Calculated properties

1. orthorhombic CsPbBr3: GGA-PBEsol lattice constant a 9.680 Å, lattice constant b 4.543 Å, lattice constant c 16.65 Å, density 5.260 g/cm³, mean distance to the nearest neighbour 3.084 Å, shortest distance from Br to its first shell of neighbours 2.856 Å; vs experimental value: a = 5.874 Å (perovskite, on the paper's own axes), density = 4.87 g/cm³ (orthorhombic, 300 K)
2. AuV3O8 (P21/m): PBE+U lattice constant a 6.760 Å, lattice constant b 3.655 Å, lattice constant c 12.84 Å, β of the conventional cell 99.00 °